Calculated properties

Task: estimate the PBEsol result for the band of the bend of OH bonded to three Al (the highest in wavenumber of 4 such; 2 modes per cell) at the reacting site after the step O-H* + SiMe3(NMe2) → O-SiMe3* + HNMe2 on α-Al2O3(1-102) (hydroxylated, terminal OH: 4.1 nm⁻², bridging OH: 4.1 nm⁻²) (computational cell 1.2 nm² in area) (remark: not checked against measurements; the product may have lower forms; rough, from few k-points).
Answer: infrared intensity (per cell, summed over both in-plane directions) 870 km/mol

Task: estimate the PBEsol result for the band of the O-H stretch of OH bonded to Hf and Si (one mode per cell) at the reacting site before the step Hf-O-H* + Zr(NMe2)4 → Hf-O-Zr(NMe2)3* + HNMe2 (earlier: HfCl4 binds at O-H and loses Cl as HCl, then H2O replaces the grafted group's Cl with OH, releasing HCl (three times)) on (101)-oriented alpha-cristobalite SiO2 with 4.9 Q3 Si-OH surface sites per nm² (computational cell 1.6 nm² in area) (remark: not checked against measurements; rough, from few k-points).
Answer: infrared intensity (per cell, summed over both in-plane directions) 170 km/mol

Q: What does r²SCAN+rVV10 give for the band of the skeletal bend at CH bonded to two C and Ir (mixed with the antisymmetric Ir-C stretch of CH bonded to two C and Ir; the 3rd highest in wavenumber of 4 such; one mode per cell) at the reacting site after the step RuCp2 → Ru(C5H5)* + C5H5* on pristine Ir(111) slab (computational cell 1.0 nm² in area) (remark: not checked against measurements; the product may have lower forms)?
A: The infrared intensity (per cell, field normal to the surface) is 0.0 km/mol.

Task: estimate the r²SCAN+rVV10 result for the band of the umbrella of BH3 bonded to Si (one mode per cell) at the reacting site after the step B2H6(g) → BH3* + BH3(g) (at two neighbouring top atoms (bare Si and bare Si)) on otherwise hydrogen-covered silicon (111) face (computational cell 1.2 nm² in area) (remark: not checked against measurements; the product may have lower forms).
Answer: infrared intensity (per cell, field normal to the surface) 54 km/mol